Task: estimate the SevenNet-0 (machine-learned potential) result for orthorhombic BeHg2Te4Zn (Pmm2, no. 25) (remark: without LO-TO splitting).
Answer: highest-frequency Γ mode without LO–TO splitting 407 cm^-1

Task: estimate the MACE-MPA-0 (machine-learned potential) result for tetragonal CoCuMo9Pt (P4mm, no. 99) (remark: without LO-TO splitting).
Answer: highest-frequency Γ mode without LO–TO splitting 212 cm^-1